DFT results

Q: What does HSE06 on r2SCAN geometries give for an In atom (bonded to 6 O at 2.10 to 2.34 Å) in melt-quenched amorphous InGaZnO4 (quench rate 3 K/ps) (sample 7, generated by quenching, no defect introduced) (remark: such values missed their lab check, which had only other elements; a learned potential made the glass; the sign means little, as η is near 1)?
A: The nuclear quadrupole interaction constant C_Q(¹¹⁵In) is -191 MHz.